A Mn(i) center in tetragonal IrO2 in P42/mnm was studied in r2SCAN (remark: not checked against measurements), where its solution energy (against bulk Mn) equals 0.85 eV. Pt on Al's site in YAl3N4 in Cm (an ordered alloy, on the 2a site with 4 N neighbours at a mean 1.95 Å) was studied in r2SCAN (remark: this charge state isn't settled), where its Bader charge of the Pt atom (defect charge +1) equals 0.69 e. The reaction Et* + H* → C2H6 (ligand's removal by adsorbed hydrogen; following C2H6 → Et* + H*) on bare Ta(110) (1.23 nm² cell) was studied in transition-state theory on rev-vdW-DF2//r2SCAN+rVV10 (remark: not checked against measurements), where its log10 of the rate constant of crossing the barrier in s⁻¹ (100 °C) equals -9.8, its log10 of the rate constant of crossing the barrier in s⁻¹ (200 °C) equals -4.8, its log10 of the rate constant of crossing the barrier in s⁻¹ (300 °C) equals -1.6 and its log10 of the rate constant of crossing the barrier in s⁻¹ (400 °C) equals 0.7. Within r2SCAN on r2SCAN+rVV10 geometries, the adsorbed product of the step Si-H* + V(NMe2)4 → Si-V(NMe2)3* + HNMe2 on Si(100)-(2×1), with one H on each dimer atom (coverage 0.85 per nm²) (remark: the product may have lower forms) is found to have a shift of the vacuum level by the adsorbate (relative to the adsorbate-free surface) of -0.91 eV. Within HSE06 ΔSCF on r2SCAN+rVV10 geometries, a Br atom (bonded to Br; accepting an H bond from O) of intact adsorbed Br2 on hydroxylated monoclinic HfO2 (-111) facet with 2.3 terminal OH and 2.3 μ-OH groups per nm² (adsorption density 0.76 nm⁻²) (remark: its lab check passed, but had no case like this) is found to have a core-level Br 3d5/2 binding energy (from the vacuum level of the adsorbate-free surface, calibrated to one measured line) of 74.62 eV. a cluster of 5 Mo atoms on the bare monoclinic ZrO2(-111) surface (most favorable adsorption geometry found, cluster unreacted with the surface) was studied in PBEsol (remark: the same calculation in r2SCAN+rVV10 missed its lab check; rests on an intact structure that is metastable against reacting with the surface), where its binding energy per atom against isolated adatoms (positive if bound) equals 2.56 eV and its energy to detach one atom as an isolated adatom equals 3.02 eV. Within r2SCAN+rVV10, a single Cu adatom on Al(111) with 0.25 ML Ta substituted into the top layer (remark: this method missed its lab check on metal adatoms; the adatom is metastable, as it's lower once it enters or rearranges the surface; the added element's arrangement is assumed) is found to have an adsorption energy from the free atom (negative if bound) of -3.084 eV. the reaction Cu(hfac)2* → Cu(CF3C(O)CC(CF3)O)(hfac)* + H* on Al-terminated θ-CuAl2(001) precovered with 2.7 C2H5 per nm² (1.83 nm² cell, hfac: hexafluoroacetylacetonate) was studied in rev-vdW-DF2 (remark: this method missed its lab check on clean surfaces' barriers; the surface itself rearranges; a lower path, on which other bonds change too, may exist; further bonds break past the saddle), where its energy of the transition state relative to the gas-phase reactant equals -2.92 eV. Within ωB97X-D3(BJ), the bimolecular gas-phase exchange ScH2Cl + AlH3 → ScH3 + AlH2Cl is found to have a Sc-Cl distance (reacting bond in the first reactant) of 2.29 Å, a Sc-Cl Mayer bond order (reacting bond in the first reactant) of 1.01, a Hirshfeld charge on the Sc in the first reactant of 0.72 e, a Al-H distance (reacting bond in the second reactant) of 1.59 Å, a Al-H Mayer bond order (reacting bond in the second reactant) of 0.95 and a Hirshfeld charge on the Al in the second reactant of 0.49 e. Within HISS, V(O)–C(O) in β-Ga2O3 in C2/m (O sites with 4 Ga ligands, mean bond length 2.01 Å, and 3 Ga ligands, mean bond length 1.87 Å, net spin moment 1 μB when the charge is +3 and 0 μB when it is +2) (remark: one charge is never the lowest (negative U); the pair isn't bound at some charges; the host also self-traps holes; such barriers missed their lab check, and real ones can be far lower) is found to have a Marcus capture barrier (hole capture at charge +2) of 0.03 eV. In_As in the vicinity of the HfO2/InAs(001) (In-terminated) interface (interface 1 (HfO2 on the upper cation-terminated (001) face of InAs), 8.2 Å into InAs, bonded to 4 In) was studied in HISS (remark: one site in one model; not converged with the cell's size; the same calculation in HSE06 missed its lab check), where its transition level above valence band of InAs (+2/+1) equals 0.05 eV. CH2CCHC(CH2)OH(ads) → CH2CCHC(CH2)O(ads) + H(ads) on NiSi(010) (Ni/Si termination, b < a < c) was studied in harmonic transition-state theory on optB88-vdW//rev-vdW-DF2 (remark: the same calculation in rev-vdW-DF2 missed its lab check on barriers), where its log10 of the forward rate constant in s⁻¹ (200 °C) equals 7.1, its log10 of the forward rate constant in s⁻¹ (300 °C) equals 8.0, its log10 of the forward rate constant in s⁻¹ (400 °C) equals 8.7, its log10 of the backward rate constant in s⁻¹ (300 °C, per site at unit coverages) equals 0.8 and its log10 of the reaction probability per collision from the gas (300 °C) equals 0.0. Within RPBE at r2SCAN's lattice, H(i)–Ga(Al) in theta-Al2O3 (charge +1, C1 symmetry, local vibrational mode: the 2nd highest of 3, a bend or wag of H across its bonds to O and O) is found to have a harmonic wavenumber (100-site cell, one k-point) of 1402 cm-1. Within transition-state theory on rev-vdW-DF2, a single Ti adatom on θ-TaN(0001), with a full layer of NH in the places of the next N (remark: the same calculation in r2SCAN+rVV10 missed its lab check on barriers; it has partly or wholly broken a bond of the surface; an idealized termination) is found to have a rate per path of hopping in the easiest direction (25 °C) of 1.9e-15 s⁻¹, a rate per path of hopping in the easiest direction (100 °C) of 6.9e-10 s⁻¹, a rate per path of hopping in the easiest direction (250 °C) of 0.0015 s⁻¹ and a rate per path of hopping in the easiest direction (400 °C) of 5.0 s⁻¹. An O atom (bonded to 2 Si at 1.62 to 1.66 Å with an angle of 155°; 2.9 Å from the defect's centre; 0.4 Å into the amorphous SiO2 from the interface) at a Si dangling bond (backed by two O and one Si) with added NH2 (charge 0; 1.7 Å into the amorphous SiO2 from the interface) in a stack of SiO2 on (110)-oriented Si was studied in HSE06 ΔSCF (remark: atoms' shifts narrowly missed their lab check; one small model of the interface), where its core-level O 1s binding-energy shift (relative to the mean line inside the amorphous SiO2 without the defect) equals -0.73 eV. solid Mn(C4H11NO)(acac)2 (C4H11NO has SMILES CN(C)CCO) (2 formula units per primitive cell of the P-1 molecular crystal) was studied in r2SCAN+rVV10//rev-vdW-DF2 (remark: the same calculation in rev-vdW-DF2 missed its lab check on differences between like compounds; melting and decomposition are ignored), where its log10 of the vapor pressure in Pa (25 °C) equals -8.8, its log10 of the vapor pressure in Pa (125 °C) equals -1.8, its log10 of the vapor pressure in Pa (175 °C) equals 0.5, its log10 of the vapor pressure in Pa (225 °C) equals 2.4 and its sublimation temperature at a vapor pressure of 1 Torr equals 491 K. Intact adsorbed AsH3 on bare W(110) surface (adsorption density 0.88 nm⁻²) was studied in r2SCAN on r2SCAN+rVV10 geometries (remark: at best metastable, as a reacted form is lower), where its work function with the adsorbate equals 4.37 eV. CoAl in Pm-3m (in uniaxial strain normal to (100), lateral lattice held) was studied in r2SCAN (remark: run without spin, though a magnetic state lies lower at the highest stress; past the first instability in r2SCAN), where its strain energy (at 30% tensile strain) equals 514.2 meV/atom, its strain energy (at 33% tensile strain) equals 590.3 meV/atom, its strain energy (at 36% tensile strain) equals 668.7 meV/atom, its strain energy (at 39% tensile strain) equals 748.8 meV/atom, its strain energy (at 42% tensile strain) equals 830.6 meV/atom and its strain energy (at 45% tensile strain) equals 914.1 meV/atom. Within r2SCAN+rVV10//rev-vdW-DF2, CH3I* → CH3* + I* on the Sc/Si-terminated ScSi(010) surface (lattice constants c < a < b) (remark: not checked against measurements) is found to have a reaction energy (each species adsorbed separately) of -2.57 eV. Within HSE06 ΔSCF, an O atom (bonded to 1 Si at 1.62 Å and 1 Hf at 1.97 Å with an angle of 105°; 3.2 Å from the defect's centre; 0.4 Å into the amorphous SiO2 from the interface) at an O vacancy with 2 Al in place of 2 Hf beside it (charge -2; 1.3 Å into the monoclinic HfO2 from the interface) in a stack of m-HfO2(001) on a-SiO2 (remark: atoms' shifts narrowly missed their lab check; one small model of the interface; includes a wider rearrangement of the stack; includes this model's interface dipole) is found to have a core-level O 1s binding-energy shift (relative to the mean line inside the monoclinic HfO2 without the defect) of -1.22 eV. Within r2SCAN+rVV10, a Mn(i) center in cubic AlSb in F-43m is found to have a distance from the Mn atom to its nearest neighbour, Sb (charge +2) of 2.72 Å and a distance from the Mn atom to its nearest neighbour, Al (charge +1) of 2.62 Å. Within HSE06, a Pd(Y) center in YAG (Y3Al5O12) in Ia-3d is found to have a distance from the Pd atom to its nearest neighbour, O (charge +2) of 1.94 Å, a displacement of the Pd atom from the lattice site (charge +2) of 0.54 Å, a distance from the Pd atom to its nearest neighbour, O (charge +1) of 1.97 Å, a displacement of the Pd atom from the lattice site (charge +1) of 0.59 Å, a distance from the Pd atom to its nearest neighbour, O (charge 0) of 2.00 Å and a displacement of the Pd atom from the lattice site (charge 0) of 0.49 Å. InAs (F-43m) at 6.25% Ca occupancy of the In site (1.1×10²¹ Ca atoms per cm³) (without spin-orbit coupling, r2SCAN+rVV10 cell size and shape kept as before doping, periodically spaced neutral dopants) was studied in HSE06 on r2SCAN geometries (remark: not checked against measurements), where its number of free holes per dopant equals 1 and its theoretical band gap of the undoped host equals 0.377 eV. F on N's site next to P on N's site in wurtzite GaN in P63mc (charge +1, spin 1/2, about C1 symmetry, nucleus: Ga with 3 N at 1.94 Å and 1 P at 2.25 Å, 3.6 Å from the atom with the most spin) was studied in PBEsol on HSE06 geometries (remark: this charge is never the stable one), where its quadrupole coupling eQVzz/h of ⁶⁹Ga equals 5.18 MHz and its net spin on the atom (in its Voronoi cell) equals 0.010 electrons. The mean spectrum of 8 random O atoms in amorphous Ga-Zn oxide (Ga:Zn = 5:1) (defect-free, quenched sample 7, 1 eV broadening, energy scale calibrated to ZnO's measured peak) was studied in r2SCAN with a full core hole (remark: not checked against measurements; a learned potential made the glass), where its peak cross-section of the O K-edge absorption (1st of 2 peaks) equals 0.91 Mb and its peak cross-section of the O K-edge absorption (2nd of 2 peaks) equals 0.93 Mb. Within HSE06, Zn(Sn)–Al(Sn) in cassiterite (SnO2) (most stable geometry for each charge state) (remark: the supercell may bias an open shell's anisotropy; not checked against measurements) is found to have a slope of the formation energy with tensile biaxial strain in the (001) plane (charge -2, Fermi level at the valence band top) of 16 meV/% and a slope of the formation energy with tensile strain under uniaxial stress along [100] (charge -2, Fermi level at the valence band top) of 3 meV/%. Within rev-vdW-DF2, the reaction SiH3N(CH3)2* → SiH2N(CH3)2* + H* on Si-terminated IrSi(011) (axes b < a < c) precovered with 3.8 N(CH3)2 per nm² (supercell area of 1.57 nm²) (remark: this method missed its lab check on clean surfaces' barriers; the layer rearranges into a higher form than its reference, and a lower one may exist; any barrier to entering the layer is left out) is found to have an energy of the transition state relative to the gas-phase reactant of -0.20 eV. Al(CH3)3* dissociation to Al(CH3)2* and CH3* on the Al-terminated RuAl(100) surface at a precoverage of 14.9 F nm⁻² (supercell area of 1.07 nm²) was studied in rev-vdW-DF2 (remark: this method missed its lab check on clean surfaces' barriers; the surface itself rearranges; any barrier to entering the layer is left out), where its energy of the transition state relative to the gas-phase reactant equals -0.26 eV. A Pt(Zn) center in wurtzite ZnO (charge -1, spin 1/2, about Cs symmetry, nucleus: O with 4 Zn at 1.94 to 1.99 Å, 3.18 Å from the atom with the most spin) was studied in DD-PBE0 on HSE06 geometries, where its isotropic ¹⁷O hyperfine coupling a equals -14.6 MHz, its axial ¹⁷O hyperfine coupling b (A∥ = a + 2b) equals -1.92 MHz, its quadrupole coupling eQVzz/h of ¹⁷O equals 0.62 MHz and its net spin on the atom (in its Voronoi cell) equals 0.014 electrons. Within PBEsol, Pd_3 cluster on TiN(111) with O at 100% of the next-layer N sites (unreacted with the surface) (remark: the same calculation in r2SCAN+rVV10 missed its lab check; an idealized termination) is found to have an energy of the heaped or upright form less the flat-lying form of 0.21 eV. a Ga dangling bond (backed by three N) with added NH2 near the interface of SiO2 on the polar faces of GaN (0.6 Å into the GaN from interface 1, the Ga face, (0001), of GaN against SiO2) was studied in HSE06 (remark: one site in one model; a lower structure may be missing; the passivant also bonds to other atoms; its depth differs with its charge; this method missed its lab check), where its transition level above valence band of GaN (+2/0) equals 0.67 eV. Within transition-state theory on r2SCAN+rVV10, the etch step CH3F(g) → CH3 (on 1 Ni) + F (on 1 Ni) (CH3F breaking its C-F bond) on clean (100) surface of NiO (1.38 nm² supercell) (remark: not checked against measurements; no Hubbard U) is found to have a log10 of the rate of crossing the barrier in s⁻¹ (from the gas at 1 Torr, per free site, 25 °C) of -20.8, a log10 of the rate of crossing the barrier in s⁻¹ (from the gas at 1 Torr, per free site, 250 °C) of -10.3, a log10 of the rate of crossing the barrier in s⁻¹ (from the gas at 1 Torr, per free site, 600 °C) of -4.4, a log10 of the rate constant of crossing the barrier in s⁻¹ (from the adsorbed state, 25 °C) of -17.8, a log10 of the rate constant of crossing the barrier in s⁻¹ (from the adsorbed state, 250 °C) of -4.2 and a log10 of the rate constant of crossing the barrier in s⁻¹ (from the adsorbed state, 600 °C) of 3.1.